{"formula": "Hf4RhCu", "sg": "Cmmm", "xc": "DFT (PBEsol)", "enthalpy of formation [eV/atom]": -0.39}
{"formula": "CsScSe2", "sg": "C2/c", "xc": "HSE06 hybrid DFT", "remark": "doubtful: it includes the strain energy of another functional's geometry", "enthalpy of formation [eV/atom]": -1.70}
{"formula": "Y3ZnGa2", "sg": "I4/mmm", "case": "I4/mmm order with 67% unlike pairs", "xc": "DFT-LDA", "remark": "doubtful: it includes the strain energy of another functional's geometry", "enthalpy of formation [eV/atom]": -0.57}
{"formula": "GaAlS3", "sg": "Cmc21", "xc": "r2SCAN+D3(BJ)", "enthalpy of formation [eV/atom]": -1.10}
{"formula": "Bi2Si3O9", "sg": "P63/m", "xc": "rev-vdW-DF2", "enthalpy of formation [eV/atom]": -2.42}
{"formula": "Ag₂CoSnS₄", "sg": "I4̄2m, tetragonal", "xc": "PET-OMat-S (machine-learned potential)", "enthalpy of formation [eV/atom]": -0.23}
{"formula": "In₆GaSb₇", "sg": "R3, rhombohedral", "xc": "MACE-MPA-0 (machine-learned potential)", "enthalpy of formation [eV/atom]": -0.12}
{"formula": "Ca₃La₃As₂PS₃", "sg": "Cm, monoclinic", "xc": "r2SCAN meta-GGA", "enthalpy of formation [eV/atom]": -2.07}
{"formula": "Zn₄O₃S", "sg": "I4̄2m, tetragonal", "xc": "DFT (PBEsol)", "enthalpy of formation [eV/atom]": -1.26}
{"formula": "Hf4ZrAg5", "sg": "P4/mmm", "xc": "vdW-DF-cx", "remark": "doubtful: it includes the strain energy of another functional's geometry", "enthalpy of formation [eV/atom]": 0.01}
{"formula": "ordered Zr₁.₅Ti₀.₅CPb", "sg": "P3m1, trigonal", "xc": "DFT (PBEsol)", "enthalpy of formation [eV/atom]": -0.73}
{"formula": "TaNbAsO₇F", "sg": "Amm2, orthorhombic", "xc": "DFT (PBEsol)", "enthalpy of formation [eV/atom]": -2.31}
{"formula": "CdZn2HgSe3Te", "sg": "Cc", "xc": "DFT (PBEsol)", "enthalpy of formation [eV/atom]": -0.44}
{"formula": "Cr6CSe2", "sg": "C2/m", "xc": "r2SCAN meta-GGA", "remark": "doubtful: a missing or small moment may come from starting with too little spin, or none", "enthalpy of formation [eV/atom]": 0.21}
{"formula": "NaCuGa₂Te₄", "sg": "I4̄2m, tetragonal", "xc": "DFT (PBEsol)", "enthalpy of formation [eV/atom]": -0.30}
{"formula": "C₂₄H₁₂Br₆", "sg": "P1̄, triclinic", "xc": "HSE06+D3(BJ)", "remark": "doubtful: it includes the strain energy of another functional's geometry", "enthalpy of formation [eV/atom]": 0.11}
{"formula": "Na₃Ga₃Se₄Te₂", "case": "two-dimensional (2D) nanosheet", "xc": "r2SCAN meta-GGA", "enthalpy of formation [eV/atom]": -0.69}
{"formula": "ordered Ba₀.₅Sr₀.₅Ca₂PAs", "sg": "I4mm, tetragonal", "xc": "r2SCAN meta-GGA", "enthalpy of formation [eV/atom]": -1.19}
{"formula": "TiMn2Al", "sg": "P4/mmm", "xc": "DFT-LDA", "remark": "doubtful: it includes the strain energy of another functional's geometry", "enthalpy of formation [eV/atom]": -0.29}
{"formula": "CsGeO₆I", "sg": "P312, trigonal", "xc": "HSE06 hybrid DFT", "enthalpy of formation [eV/atom]": -1.10}
{"formula": "Ta₃Rh₃Cu₄", "sg": "P3m1, trigonal", "xc": "DFT (PBEsol)", "enthalpy of formation [eV/atom]": 0.14}
{"formula": "Hf₂Zr₂Al₃", "sg": "P6/mmm, hexagonal", "xc": "HSE06 hybrid DFT", "enthalpy of formation [eV/atom]": -0.48}
{"formula": "ordered Zn₀.₄Cd₀.₆S₀.₆Se₀.₄", "sg": "Imm2, orthorhombic", "xc": "vdW-DF2", "remark": "doubtful: it includes the strain energy of another functional's geometry", "enthalpy of formation [eV/atom]": -0.86}
{"formula": "IFCl₂", "sg": "P1̄, triclinic", "xc": "PET-MAD-S 1.6+D3(BJ) (machine-learned potential)", "enthalpy of formation [eV/atom]": -0.76}